1. calcium fluoride (space group Fm$\bar{3}$m), (H$_\text{i}$–H$_\text{i}$) defect complex, q = 0, point group D$_{3d}$: HSE06 at r2SCAN's lattice length of the defect's H-H bond 0.730 angstrom